Computed values

Formula & System & Theory & Remark & Result \\
\hline
amorphous indium-zinc oxide (5:1 In:Zn) & O atom (bonded to 3 In and 1 Zn at 1.98 to 2.35 Å), defect-free, quenched sample 5 & HSE06 on r²SCAN geometries & such values missed their lab check; a learned potential made the glass & electric quadrupole coupling constant C_Q of the O-17 nucleus -2.99 MHz \\
amorphous oxide with a metal composition of In:Ga:Zn = 2:3:1 & O atom (bonded to 1 In, 1 Ga and 1 Zn; 3.43 Å from the defect) at an O vacancy (charge +2; the missing O was bonded to 1 In and 2 Ga; nearest metals Ga at 2.4 Å, In at 2.5 Å, Ga at 3.4 Å, In at 3.4 Å and Ga at 3.4 Å) & r²SCAN & such values missed their lab check; a learned potential made the glass; includes a lasting rearrangement of the glass & electric quadrupole coupling constant C_Q of the O-17 nucleus 4.75 MHz; asymmetry η$_{Q}$ of the quadrupole coupling tensor 0.11 \\
amorphous oxide with a metal composition of In:Ga:Zn = 1:3:6 & O atom (bonded to 1 In, 2 Ga and 1 Zn; 2.99 Å from the defect) at an O vacancy holding two H (charge 0; as two H on metals; the missing O was bonded to 3 In and 1 Zn; nearest metals Zn at 2.3 Å, In at 2.3 Å, In at 2.4 Å, In at 2.5 Å and In at 3.0 Å) & HSE06 on r²SCAN geometries & such values missed their lab check; a learned potential made the glass & electric quadrupole coupling constant C_Q of the O-17 nucleus -2.17 MHz \\
amorphous indium-gallium oxide (3:1 In:Ga) & O atom (bonded to 4 In at 2.19 to 2.34 Å), defect-free, quenched sample 5 & r²SCAN & such values missed their lab check; a learned potential made the glass & electric quadrupole coupling constant C_Q of the O-17 nucleus 3.52 MHz; asymmetry η$_{Q}$ of the quadrupole coupling tensor 0.16 \\
amorphous In-Ga-Zn oxide (In:Ga:Zn = 3:2:1) & O atom (bonded to 1 In and 2 Zn; 3.22 Å from the defect) at interstitial H (charge -1; as H on metal; nearest metals Ga at 1.7 Å, Zn at 1.7 Å, Ga at 2.4 Å, In at 2.9 Å and In at 2.9 Å) & HSE06 on r²SCAN geometries & such values missed their lab check; a learned potential made the glass; usually not the lowest form at this charge & electric quadrupole coupling constant C_Q of the O-17 nucleus 5.69 MHz \\
amorphous indium-gallium oxide (1:2 In:Ga) & O atom (bonded to 1 In and 2 Ga; 3.63 Å from the defect) at interstitial H (charge -1; as a hydroxyl; nearest metals In at 2.5 Å, In at 2.5 Å, In at 2.5 Å, Ga at 2.9 Å and Ga at 3.1 Å) & LAK on r²SCAN geometries & such values missed their lab check; a learned potential made the glass; metals trap two of the electrons, and in HSE06 such forms are almost never as stable as charge +1; includes a lasting rearrangement of the glass & electric quadrupole coupling constant C_Q of the O-17 nucleus -3.34 MHz \\
amorphous indium-zinc oxide (1:3 In:Zn) & O atom (bonded to 4 Zn; 2.80 Å from the defect) at an O vacancy holding one H (charge +1; as H on metal; the missing O was bonded to 1 In and 3 Zn; nearest metals Zn at 1.8 Å, Zn at 2.0 Å, In at 2.4 Å, Zn at 2.5 Å and Zn at 3.0 Å) & r²SCAN & such values missed their lab check; a learned potential made the glass; the sign means little, as η is near 1 & electric quadrupole coupling constant C_Q of the O-17 nucleus -1.39 MHz; asymmetry η$_{Q}$ of the quadrupole coupling tensor 0.96 \\
amorphous oxide with a metal composition of In:Ga:Zn = 1:2:1 & O atom (bonded to 1 In and 2 Ga at 1.86 to 2.08 Å), defect-free, quenched sample 6 & r²SCAN & such values missed their lab check; a learned potential made the glass & electric quadrupole coupling constant C_Q of the O-17 nucleus 4.73 MHz; asymmetry η$_{Q}$ of the quadrupole coupling tensor 0.07 \\
amorphous gallium-zinc oxide (2:1 Ga:Zn) & O atom (bonded to 2 Ga and 1 Zn; 3.51 Å from the defect) at interstitial H (charge -1; as H on metal; nearest metals Ga at 1.6 Å, Ga at 3.3 Å, Ga at 3.4 Å, Ga at 3.5 Å and Ga at 3.5 Å) & r²SCAN & such values missed their lab check; a learned potential made the glass; usually not the lowest form at this charge & electric quadrupole coupling constant C_Q of the O-17 nucleus 5.20 MHz; asymmetry η$_{Q}$ of the quadrupole coupling tensor 0.71 \\
amorphous gallium-zinc oxide (1:2 Ga:Zn) & O atom (bonded to 1 Ga and 2 Zn at 1.80 to 1.96 Å), defect-free, quenched sample 3 & r²SCAN & such values missed their lab check; a learned potential made the glass & electric quadrupole coupling constant C_Q of the O-17 nucleus 4.74 MHz; asymmetry η$_{Q}$ of the quadrupole coupling tensor 0.44 \\
amorphous In-Ga oxide (In:Ga = 1:5) & O atom (bonded to 1 In and 2 Ga at 1.84 to 2.15 Å), defect-free, quenched sample 7 & HSE06 on r²SCAN geometries & such values missed their lab check; a learned potential made the glass & electric quadrupole coupling constant C_Q of the O-17 nucleus 5.48 MHz \\
amorphous indium-zinc oxide (1:2 In:Zn) & O atom (bonded to 4 Zn; 3.16 Å from the defect) at interstitial H (charge -1; as a hydroxyl; nearest metals In at 2.4 Å, Zn at 2.5 Å, Zn at 2.5 Å, In at 2.6 Å and Zn at 3.4 Å) & r²SCAN & such values missed their lab check; a learned potential made the glass; it may ionize in a larger cell; metals trap two of the electrons, and in HSE06 such forms are almost never as stable as charge +1 & electric quadrupole coupling constant C_Q of the O-17 nucleus -1.66 MHz; asymmetry η$_{Q}$ of the quadrupole coupling tensor 0.51 \\
amorphous oxide with a metal composition of In:Ga:Zn = 5:1:6 & O atom (neighbours Ga at 1.84 Å (which has 4 O), Zn at 2.01 Å (4 O), In at 2.11 Å (5 O); 3.6 Å from the defect) at an O vacancy holding one H (charge -1; as H on metal; the missing O was bonded to 4 Zn; nearest metals Zn at 1.8 Å, Zn at 1.9 Å, Zn at 2.1 Å, Zn at 2.1 Å and Ga at 3.5 Å) & HSE06 on r²SCAN geometries & such values missed their lab check; a learned potential made the glass; it may ionize in a larger cell; metals trap two of the electrons, and in HSE06 such forms are almost never as stable as charge +1 & electric quadrupole coupling constant C_Q of the O-17 nucleus 5.69 MHz; asymmetry η$_{Q}$ of the quadrupole coupling tensor 0.45 \\
amorphous oxide with a metal composition of In:Ga:Zn = 1:3:2 & O atom (bonded to 1 In, 1 Ga and 1 Zn; to 1 In, 2 Ga and 1 Zn without the defect; 2.78 Å from the defect) at an O vacancy (charge 0; the missing O was bonded to 1 Ga and 3 Zn; nearest metals Zn at 1.2 Å, Ga at 1.4 Å, Zn at 3.0 Å, Zn at 3.2 Å and Ga at 3.2 Å) & HSE06 on r²SCAN geometries & such values missed their lab check; a learned potential made the glass; includes a lasting rearrangement of the glass & electric quadrupole coupling constant C_Q of the O-17 nucleus 2.44 MHz \\
amorphous In-Zn oxide (In:Zn = 1:1) & O atom (bonded to 2 In and 2 Zn; 2.72 Å from the defect) at an O vacancy (charge +2; the missing O was bonded to 4 In; nearest metals In at 2.3 Å, In at 2.5 Å, In at 2.7 Å, In at 2.8 Å and Zn at 3.1 Å) & r²SCAN & such values missed their lab check; a learned potential made the glass; includes a lasting rearrangement of the glass & electric quadrupole coupling constant C_Q of the O-17 nucleus 1.60 MHz; asymmetry η$_{Q}$ of the quadrupole coupling tensor 0.73 \\
Ga$_{2}$O$_{3}$ with an amorphous structure & O atom (bonded to 3 Ga at 1.84 to 2.13 Å), defect-free, quenched sample 5 & r²SCAN & such values missed their lab check; a learned potential made the glass & electric quadrupole coupling constant C_Q of the O-17 nucleus 6.43 MHz; asymmetry η$_{Q}$ of the quadrupole coupling tensor 0.10 \\
amorphous InGaZnO$_{4}$ generated with a cooling rate of 3 K/ps & O atom (bonded to 2 In and 1 Ga; 3.77 Å from the defect) at an O vacancy with one H 4.4 Å away (charge +1; as H on metal; the missing O was bonded to 2 Ga and 1 Zn; the metals nearest to the vacant site are Ga at 1.8 Å, Ga at 2.0 Å, Zn at 2.7 Å, Zn at 2.9 Å and Zn at 3.2 Å) & r²SCAN & such values missed their lab check; a learned potential made the glass & electric quadrupole coupling constant C_Q of the O-17 nucleus 5.74 MHz; asymmetry η$_{Q}$ of the quadrupole coupling tensor 0.16 \\
amorphous indium-gallium oxide (2:1 In:Ga) & O atom (bonded to 2 In and 1 Ga; 1.89 Å from the defect) at interstitial H (charge +1; as a hydroxyl; nearest metals In at 2.5 Å, In at 2.7 Å, In at 2.7 Å, In at 2.8 Å and In at 2.9 Å) & LAK on r²SCAN geometries & such values missed their lab check; a learned potential made the glass & electric quadrupole coupling constant C_Q of the O-17 nucleus 4.12 MHz \\
amorphous oxide with a metal composition of In:Ga:Zn = 1:4:1 & O atom (bonded to 1 In and 2 Ga at 1.83 to 2.20 Å), defect-free, quenched sample 6 & HSE06 on r²SCAN geometries & such values missed their lab check; a learned potential made the glass & electric quadrupole coupling constant C_Q of the O-17 nucleus 5.48 MHz \\
amorphous gallium-zinc oxide (1:5 Ga:Zn) & O atom (bonded to 4 Zn; 3.17 Å from the defect) at an O vacancy (charge +2; the missing O was bonded to 1 Ga and 2 Zn; nearest metals Zn at 2.2 Å, Zn at 2.3 Å, Ga at 2.7 Å, Ga at 3.1 Å and Zn at 3.3 Å) & HSE06 on r²SCAN geometries & such values missed their lab check; a learned potential made the glass; includes a lasting rearrangement of the glass & electric quadrupole coupling constant C_Q of the O-17 nucleus -2.12 MHz \\
amorphous oxide with a metal composition of In:Ga:Zn = 3:1:2 & O atom (neighbours Ga at 1.83 Å (which has 4 O), Ga at 1.96 Å (4 O), In at 2.16 Å (4 O); 2.37 Å from the defect) at interstitial H (charge -1; as H on metal; nearest metals Ga at 1.7 Å, In at 1.9 Å, In at 2.3 Å, Zn at 3.2 Å and Ga at 3.5 Å) & HSE06 on r²SCAN geometries & such values missed their lab check; a learned potential made the glass; usually not the lowest form at this charge & electric quadrupole coupling constant C_Q of the O-17 nucleus 4.78 MHz; asymmetry η$_{Q}$ of the quadrupole coupling tensor 0.33 \\
amorphous Ga-Zn oxide (Ga:Zn = 1:1) & O atom (bonded to 2 Ga and 1 Zn; 2.70 Å from the defect) at interstitial H (charge -1; as a hydroxyl; nearest metals Zn at 2.2 Å, Zn at 2.3 Å, Ga at 2.4 Å, Ga at 2.5 Å and Zn at 2.6 Å) & LAK on r²SCAN geometries & such values missed their lab check; a learned potential made the glass; metals trap two of the electrons; includes a lasting rearrangement of the glass; the sign means little, as η is near 1 & electric quadrupole coupling constant C_Q of the O-17 nucleus -4.88 MHz \\
amorphous In-Ga-Zn oxide (In:Ga:Zn = 1:1:4) & O atom (neighbours Zn at 1.93 Å (which has 4 O), Zn at 2.04 Å (5 O), Zn at 2.05 Å (5 O), Zn at 2.14 Å (5 O); 2.7 Å from the defect) at interstitial H (charge -1; as H on metal; nearest metals Zn at 1.6 Å, Zn at 1.8 Å, Zn at 2.7 Å, Zn at 3.0 Å and Ga at 3.1 Å) & LAK on r²SCAN geometries & such values missed their lab check; a learned potential made the glass; usually not the lowest form at this charge & electric quadrupole coupling constant C_Q of the O-17 nucleus 2.67 MHz; asymmetry η$_{Q}$ of the quadrupole coupling tensor 0.73 \\
amorphous In-Ga-Zn oxide (In:Ga:Zn = 3:1:1) & O atom (bonded to 3 In and 1 Zn at 1.93 to 2.26 Å), defect-free, quenched sample 5 & HSE06 on r²SCAN geometries & such values missed their lab check; a learned potential made the glass; the sign means little, as η is near 1 & electric quadrupole coupling constant C_Q of the O-17 nucleus -2.62 MHz \\
amorphous gallium-zinc oxide (5:1 Ga:Zn) & O atom (bonded to 2 Ga and 1 Zn; 2.59 Å from the defect) at interstitial H (charge -1; as H on metal; nearest metals Zn at 1.7 Å, Ga at 1.7 Å, Ga at 2.6 Å, Ga at 2.6 Å and Ga at 3.3 Å) & r²SCAN & such values missed their lab check; a learned potential made the glass; usually not the lowest form at this charge & electric quadrupole coupling constant C_Q of the O-17 nucleus 5.50 MHz; asymmetry η$_{Q}$ of the quadrupole coupling tensor 0.62 \\
amorphous oxide with a metal composition of In:Ga:Zn = 5:1:3 & O atom (bonded to 3 In and 1 Zn; 3.83 Å from the defect) at interstitial H (charge +1; as a hydroxyl; nearest metals Zn at 2.4 Å, Zn at 2.5 Å, Zn at 2.5 Å, In at 2.6 Å and In at 2.7 Å) & LAK on r²SCAN geometries & such values missed their lab check; a learned potential made the glass; the structure isn't a minimum in HSE06; includes a lasting rearrangement of the glass & electric quadrupole coupling constant C_Q of the O-17 nucleus 1.07 MHz \\
amorphous oxide with a metal composition of In:Ga:Zn = 2:1:2 & O atom (bonded to 2 In and 1 Zn at 1.98 to 2.09 Å), defect-free, quenched sample 7 & r²SCAN & such values missed their lab check; a learned potential made the glass & electric quadrupole coupling constant C_Q of the O-17 nucleus 4.27 MHz; asymmetry η$_{Q}$ of the quadrupole coupling tensor 0.45 \\
amorphous oxide with a metal composition of In:Ga:Zn = 1:1:2 & O atom (bonded to 1 In, 1 Ga and 1 Zn; 3.49 Å from the defect) at interstitial H (charge -1; as a hydroxyl; nearest metals Zn at 2.5 Å, Zn at 2.6 Å, Ga at 2.7 Å, In at 2.9 Å and Zn at 3.0 Å) & LAK on r²SCAN geometries & such values missed their lab check; a learned potential made the glass; metals trap two of the electrons, and in HSE06 such forms are almost never as stable as charge +1; includes a lasting rearrangement of the glass & electric quadrupole coupling constant C_Q of the O-17 nucleus 4.39 MHz \\
amorphous oxide with a metal composition of In:Ga:Zn = 2:1:3 & O atom (bonded to 1 Ga and 3 Zn; 3.16 Å from the defect) at an O vacancy holding one H (charge +1; as H on metal; the missing O was bonded to 1 In and 2 Zn; nearest metals Zn at 1.8 Å, In at 2.0 Å, Zn at 2.6 Å, Zn at 3.4 Å and Zn at 3.4 Å) & HSE06 on r²SCAN geometries & such values missed their lab check; a learned potential made the glass & electric quadrupole coupling constant C_Q of the O-17 nucleus -2.85 MHz \\
amorphous In-Ga-Zn oxide (In:Ga:Zn = 2:1:1) & O atom (bonded to 1 Ga and 3 Zn; 2.97 Å from the defect) at an O vacancy (charge +2; the missing O was bonded to 1 In, 2 Ga and 1 Zn; nearest metals In at 1.9 Å, Ga at 2.2 Å, Zn at 2.2 Å, Ga at 2.3 Å and Zn at 2.9 Å) & r²SCAN & such values missed their lab check; a learned potential made the glass & electric quadrupole coupling constant C_Q of the O-17 nucleus -1.98 MHz; asymmetry η$_{Q}$ of the quadrupole coupling tensor 0.79 \\
amorphous indium-gallium oxide (1:1 In:Ga) & O atom (bonded to 2 In and 1 Ga; 2.94 Å from the defect) at interstitial H (charge -1; as a hydroxyl; nearest metals Ga at 2.3 Å, Ga at 2.5 Å, In at 2.6 Å, Ga at 2.6 Å and In at 2.9 Å) & r²SCAN & such values missed their lab check; a learned potential made the glass; metals trap two of the electrons, and in HSE06 such forms are almost never as stable as charge +1; includes a lasting rearrangement of the glass & electric quadrupole coupling constant C_Q of the O-17 nucleus 5.85 MHz; asymmetry η$_{Q}$ of the quadrupole coupling tensor 0.08 \\
amorphous In-Zn oxide (In:Zn = 2:1) & O atom (bonded to 3 In and 1 Zn; 2.72 Å from the defect) at interstitial H (charge -1; as H on metal; nearest metals In at 1.8 Å, In at 1.9 Å, Zn at 2.6 Å, In at 3.2 Å and Zn at 3.5 Å) & LAK on r²SCAN geometries & such values missed their lab check; a learned potential made the glass; usually not the lowest form at this charge & electric quadrupole coupling constant C_Q of the O-17 nucleus 3.84 MHz \\